DFT results

Within r2SCAN ΔSCF, Be on Ga's site in zinc-blende GaAs [F-43m] (charge -1, atom: As with 1 Be at 2.30 Å and 3 Ga at 2.45 Å, 2.3 Å from the defect) (remark: such values missed their lab check; one k-point can split like atoms by about 0.3 eV) is found to have a core-level As 3d binding-energy shift (relative to the perfect crystal) of -0.45 eV, an initial-state part of the As 3d shift (relative to the perfect crystal) of -0.49 eV and a final-state (screening) part of the As 3d shift (relative to the perfect crystal) of 0.04 eV.